Computed values

formula  space group  system  experiment  functional  remark  result
ordered Ga$_{0.75}$Al$_{0.25}$As (010) surface  Cm  d$_{slab}$ = 4.0 Å  -  MACE-MPA-0 (machine-learned potential)  -  surface energy 0.54 J/m²
3C-AlN (110) surface  -  d$_{slab}$ = 10.8 Å  AlN (P63mc): ionisation energy 9.5 eV (air-exposed epitaxial film, unchanged after sputter and anneal, synchrotron ARUPS)  RPBE  -  ionization energy 5.53 eV
PbSrTl$_{2}$I$_{6}$  C2/m  -  -  GLLB-SC  doubtful  hole mass (harmonic mean over directions) 1.681 m_e
CaSO$_{4}$ (110) surface  F-43m  d$_{slab}$ = 9.0 Å  -  GGA-PBEsol  -  mean distance to the nearest neighbour 1.589 Å; distance between the film's outermost nuclei 8.116 Å; shortest distance between two atoms 1.442 Å